First-principles data

- Sr₂Pd₆GaGe (space group C2/m, no. 12): r2SCAN nearest neighbours (Pd–Ge) 2.46 Å, nearest neighbours (Pd–Ga) 2.51 Å, nearest neighbours (Sr–Pd) 3.15 Å
- Zr₂Rh₂In (space group P4/mbm, no. 127): r2SCAN elastic constant (C11) 211 GPa, elastic constant (C12) 122 GPa, elastic constant (C13) 126 GPa, elastic constant (C33) 208 GPa, elastic constant (C44) 62.0 GPa, elastic constant (C66) 60.2 GPa
- Ba3SrAg (space group Cm): r2SCAN magnetic moment 0.06 μB per atom
- SrTaF₇ (space group P2₁/m, no. 11): r2SCAN shifted to the HSE06 gap onset of direct absorption at 1 per μm 8.01 eV, calculated onset above band gap 0.12 eV, onset of direct absorption at 10 per μm 8.34 eV, direct absorption at 589 nm 0.00 per μm, efficiency of an ideal solar cell 0.5 μm thick by direct absorption 0.0 %